crystal & space group & theory & result & experiment \\
\hline
hexagonal Th$_{6}$MnHg$_{2}$ & No. 189 & r2SCAN & crystallographic density D$_{x}$ 12.13 g cm⁻³; atomization energy per atom 4.52 eV/atom; electronic density of states at the Fermi level N(E$_{F}$) 1.09 per eV per atom & - \\
Hf3C2O & C2/m & r2SCAN & crystallographic density D$_{x}$ 12.94 g cm⁻³; formation energy with respect to competing phases 46 meV/atom; atomization energy per atom 7.86 eV/atom; electronic density of states at the Fermi level N(E$_{F}$) 0.24 per eV per atom & - \\
hexagonal BaCa$_{2}$Y$_{6}$O$_{12}$ & No. 174 & r2SCAN & crystallographic density D$_{x}$ 5.14 g cm⁻³; formation energy with respect to competing phases 39 meV/atom; atomization energy per atom 6.71 eV/atom & - \\
tetragonal Sr$_{2}$As & No. 139 & r2SCAN+rVV10 & crystallographic density D$_{x}$ 4.29 g cm⁻³; formation energy with respect to competing phases 87 meV/atom; atomization energy per atom 3.38 eV/atom; electronic density of states at the Fermi level N(E$_{F}$) 0.25 per eV per atom & - \\
cubic BaVO$_{3}$ & - & r2SCAN & crystallographic density D$_{x}$ 6.44 g cm⁻³; formation energy with respect to competing phases 79 meV/atom; atomization energy per atom 6.00 eV/atom; electronic density of states at the Fermi level N(E$_{F}$) 0.30 per eV per atom & - \\
tetragonal RbBa$_{2}$Bi$_{2}$O$_{7}$ & No. 139 & r2SCAN & crystallographic density D$_{x}$ 7.21 g cm⁻³; formation energy with respect to competing phases 15 meV/atom; atomization energy per atom 4.32 eV/atom; electronic density of states at the Fermi level N(E$_{F}$) 0.10 per eV per atom & - \\
GdMnO3 & Pnma & r2SCAN+U & crystallographic density D$_{x}$ 7.41 g cm⁻³; formation energy with respect to competing phases -40 meV/atom & - \\
Y5SnSe4 & I4/m & r2SCAN+rVV10 & crystallographic density D$_{x}$ 5.84 g cm⁻³; formation energy with respect to competing phases 2 meV/atom; atomization energy per atom 5.43 eV/atom; electronic density of states at the Fermi level N(E$_{F}$) 0.39 per eV per atom & - \\
orthorhombic LaNiSi$_{2}$ & No. 63 & PBEsol & crystallographic density D$_{x}$ 6.02 g cm⁻³; formation energy with respect to competing phases -29 meV/atom; electronic density of states at the Fermi level N(E$_{F}$) 0.46 per eV per atom & - \\
tetragonal LiBi & No. 123 & LDA & crystallographic density D$_{x}$ 8.05 g cm⁻³; formation energy with respect to competing phases -17 meV/atom; electronic density of states at the Fermi level N(E$_{F}$) 0.31 per eV per atom & density = 7.43 g/cm³ (tetragonal, X-ray) \\
tetragonal AgIn$_{3}$As$_{2}$S$_{2}$ & No. 115 & r2SCAN+rVV10 & crystallographic density D$_{x}$ 5.29 g cm⁻³; formation energy with respect to competing phases 42 meV/atom; atomization energy per atom 3.36 eV/atom & - \\
orthorhombic Cu$_{2}$CdGeSe$_{2}$S$_{2}$ & No. 31 & r2SCAN & crystallographic density D$_{x}$ 5.19 g cm⁻³; formation energy with respect to competing phases 13 meV/atom; atomization energy per atom 3.42 eV/atom & - \\
cubic Y$_{3}$ZnN & No. 221 & r2SCAN & crystallographic density D$_{x}$ 5.31 g cm⁻³; formation energy with respect to competing phases 54 meV/atom; atomization energy per atom 4.65 eV/atom; electronic density of states at the Fermi level N(E$_{F}$) 0.47 per eV per atom & - \\
orthorhombic LiSc$_{4}$Ge$_{4}$ & No. 62 & r2SCAN & crystallographic density D$_{x}$ 4.66 g cm⁻³; formation energy with respect to competing phases -13 meV/atom; atomization energy per atom 4.55 eV/atom; electronic density of states at the Fermi level N(E$_{F}$) 0.44 per eV per atom & - \\
tetragonal InTe & No. 140 & PBEsol & crystallographic density D$_{x}$ 6.61 g cm⁻³; formation energy with respect to competing phases 31 meV/atom; electronic density of states at the Fermi level N(E$_{F}$) 0.11 per eV per atom & density = 6.29 g/cm³ (298 K) \\
orthorhombic La$_{3}$As$_{2}$S & No. 71 & r2SCAN & crystallographic density D$_{x}$ 5.83 g cm⁻³; formation energy with respect to competing phases -4 meV/atom; electronic density of states at the Fermi level N(E$_{F}$) 0.30 per eV per atom & - \\